Task: estimate the r2SCAN+U result for Y2CrO5 (Pnma, no. 62).
Answer: volume 13 Å³/atom

Task: estimate the r2SCAN+U result for kieserite-type MnSeO4·H2O.
Answer: bulk modulus 42 GPa

Q: What does r2SCAN give for LaPdAuSn (P6_3mc, no. 186)?
A: The mean Bader charge (La) is 1.64 e, the mean Bader charge (Pd) is -0.75 e, the mean Bader charge (Au) is -1.00 e and the mean Bader charge (Sn) is 0.11 e.

Task: estimate the r2SCAN result for Ba2Pt2InSn3 (Cm).
Answer: absorption of a small sphere in water (400 to 700 nm) 18 μm²/μm³ and absorption of a small sphere in water (700 to 1350 nm) 8.7 μm²/μm³

Q: What does r2SCAN give for Rb2Li3Cl5 (Immm, no. 71)?
A: The volume is 25 Å³/atom.

Q: What does r2SCAN+U+rVV10 give for SrAg2MnCl6 (R-3, no. 148)?
A: The electron density of states mass is 0.25 m_e, the effective density of conduction states at 300 K is 3.2e+18 per cm³, the distance to the next conduction band of its spin is 2.01 eV, the distance to the conduction bottom of the other spin is 0.10 eV, the hole mass is 7.1 m_e and the hole density of states mass is 8.6 m_e.

Task: estimate the r2SCAN result for TiPd5In4 (P4/mmm, no. 123).
Answer: mean Bader basin volume (Ti) 9.8 Å³, mean Bader basin volume (Pd) 18.9 Å³ and mean Bader basin volume (In) 16.7 Å³

Q: What does r2SCAN shifted to the HSE06 gap give for CsLa(SO4)2 (P21/c)?
A: The refractive index at long wavelengths is 1.61, the electronic permittivity is 2.58, the refractive index at 589 nm is 1.62, the birefringence at long wavelengths is 0.023, the birefringence at 589 nm is 0.025 and the Abbe number is 85.